First-principles data

Calculations on CdKSb [Pnma] with r²SCAN+rVV10 yield an enthalpy of formation of -0.52 eV atom⁻¹.
In experiments on FeO(OH) (goethite (α), Pnma), the formation enthalpy is -559.3 kJ/mol (298 K). Calculations on iron oxyhydroxide [R3m] with r²SCAN yield an enthalpy of formation of -1.39 eV atom⁻¹.
Calculations on TcBa2NaH6 [P-3m1] with r²SCAN yield an enthalpy of formation of -0.45 eV atom⁻¹.
With r²SCAN+rVV10, we obtain for PbSbTe [P4/nmm] (no spin) an enthalpy of formation of -0.17 eV atom⁻¹.
With r²SCAN, we obtain for PtPdBa6 [R-3] an enthalpy of formation of -0.44 eV atom⁻¹.
With r²SCAN+rVV10, we obtain for potassium dititanate [C2/m] an enthalpy of formation of -2.95 eV atom⁻¹.
Calculations on AlAg2Ti2 [I4/mmm] with PBEsol yield an enthalpy of formation of -0.12 eV atom⁻¹.
With r²SCAN+rVV10, we obtain for zinc thioaluminate [R-3m] an enthalpy of formation of -1.10 eV atom⁻¹.
With r²SCAN+rVV10, we obtain for AgFe2GaTe4 [I-42m] an enthalpy of formation of -0.12 eV atom⁻¹.
Calculations on CuSc2 [I4/mmm] with r²SCAN+rVV10 yield an enthalpy of formation of -0.14 eV atom⁻¹.
Calculations on InRbH4 [I41/a] with r²SCAN+rVV10 yield an enthalpy of formation of -0.13 eV atom⁻¹.
Calculations on Ga3Ag9Ti4 [P4/mmm] with r²SCAN+rVV10 yield an enthalpy of formation of -0.20 eV atom⁻¹.